brownmillerite Sr2In2O5 [Ima2] was studied in DFT (r2SCAN), where its rms displacement u_rms of O along [100] at T = 298 K equals 0.098 Å, its rms vibrational amplitude of O in the b direction at 298 K equals 0.094 Å and its rms displacement of O along c at 298 K equals 0.108 Å.
Mg3PdO2(BO3)2 [C2/m] was studied in DFT (r2SCAN), where its rms displacement u_rms of Mg along [100] at T = 298 K equals 0.073 Å, its rms vibrational amplitude of Mg in the b direction at 298 K equals 0.072 Å, its rms displacement of Mg along c at 298 K equals 0.069 Å, its rms displacement u_rms of Pd along [100] at T = 298 K equals 0.051 Å, its rms vibrational amplitude of Pd in the b direction at 298 K equals 0.051 Å and its rms displacement of Pd along c at 298 K equals 0.050 Å.
NiTi4S8 [C2/m] was studied in DFT (r2SCAN), where its rms displacement u_rms of Ni along [100] at T = 298 K equals 0.088 Å, its rms vibrational amplitude of Ni in the b direction at 298 K equals 0.096 Å, its rms displacement of Ni along c at 298 K equals 0.096 Å, its rms displacement u_rms of Ti along [100] at T = 298 K equals 0.090 Å, its rms vibrational amplitude of Ti in the b direction at 298 K equals 0.086 Å and its rms displacement of Ti along c at 298 K equals 0.088 Å.
Within DFT (r2SCAN), Y2CuAuO4 [P-6m2] is found to have an rms displacement of Y along c at 298 K of 0.125 Å, a r.m.s. amplitude of thermal vibration of Y transverse to the c-axis at T = 298 K of 0.069 Å, an rms displacement of Cu along c at 298 K of 0.079 Å, a r.m.s. amplitude of thermal vibration of Cu transverse to the c-axis at T = 298 K of 0.131 Å, an rms displacement of Au along c at 298 K of 0.079 Å and a r.m.s. amplitude of thermal vibration of Au transverse to the c-axis at T = 298 K of 0.114 Å.
Within r2SCAN+rVV10, Sr2Ca3As4 [P21/c] is found to have an rms displacement u_rms of Sr along [100] at T = 298 K of 0.113 Å, an rms vibrational amplitude of Sr in the b direction at 298 K of 0.106 Å, an rms displacement of Sr along c at 298 K of 0.102 Å, an rms displacement u_rms of Ca along [100] at T = 298 K of 0.103 Å, an rms vibrational amplitude of Ca in the b direction at 298 K of 0.100 Å and an rms displacement of Ca along c at 298 K of 0.105 Å.
Ba2AgTeO6 [I4/m] was studied in DFT (r2SCAN), where its rms displacement of Ag along c at 298 K equals 0.092 Å, its r.m.s. amplitude of thermal vibration of Ag transverse to the c-axis at T = 298 K equals 0.071 Å, its rms displacement of Ba along c at 298 K equals 0.101 Å, its r.m.s. amplitude of thermal vibration of Ba transverse to the c-axis at T = 298 K equals 0.086 Å, its rms displacement of Te along c at 298 K equals 0.070 Å and its r.m.s. amplitude of thermal vibration of Te transverse to the c-axis at T = 298 K equals 0.063 Å.
Within r2SCAN+rVV10, LiSb2F7 [Pnma] is found to have an rms displacement u_rms of F along [100] at T = 298 K of 0.162 Å, an rms vibrational amplitude of F in the b direction at 298 K of 0.132 Å and an rms displacement of F along c at 298 K of 0.158 Å.
Within r2SCAN+rVV10, LaSeCl [Pnma] is found to have an rms displacement u_rms of Cl along [100] at T = 298 K of 0.096 Å, an rms vibrational amplitude of Cl in the b direction at 298 K of 0.095 Å and an rms displacement of Cl along c at 298 K of 0.091 Å.
Within r2SCAN+rVV10, AgCuIn2Se4 [I-4] is found to have an rms displacement of Se along c at 298 K of 0.125 Å and a r.m.s. amplitude of thermal vibration of Se transverse to the c-axis at T = 298 K of 0.120 Å.
Sr2DyNbO6 [P21/c] was studied in DFT (r2SCAN), where its rms displacement u_rms of Nb along [100] at T = 298 K equals 0.058 Å, its rms vibrational amplitude of Nb in the b direction at 298 K equals 0.058 Å, its rms displacement of Nb along c at 298 K equals 0.058 Å, its rms displacement u_rms of O along [100] at T = 298 K equals 0.090 Å, its rms vibrational amplitude of O in the b direction at 298 K equals 0.093 Å and its rms displacement of O along c at 298 K equals 0.092 Å.
Within r2SCAN+rVV10, K2NaGaP2 [Ibam] is found to have an rms displacement u_rms of K along [100] at T = 298 K of 0.149 Å, an rms vibrational amplitude of K in the b direction at 298 K of 0.138 Å, an rms displacement of K along c at 298 K of 0.154 Å, an rms displacement u_rms of Na along [100] at T = 298 K of 0.117 Å, an rms vibrational amplitude of Na in the b direction at 298 K of 0.148 Å and an rms displacement of Na along c at 298 K of 0.118 Å.
Within DFT (r2SCAN), Cs2PtC2 [P-3m1] is found to have an rms displacement of Cs along c at 298 K of 0.208 Å, a r.m.s. amplitude of thermal vibration of Cs transverse to the c-axis at T = 298 K of 0.157 Å, an rms displacement of Pt along c at 298 K of 0.092 Å, a r.m.s. amplitude of thermal vibration of Pt transverse to the c-axis at T = 298 K of 0.144 Å, an rms displacement of C along c at 298 K of 0.095 Å and a r.m.s. amplitude of thermal vibration of C transverse to the c-axis at T = 298 K of 0.150 Å.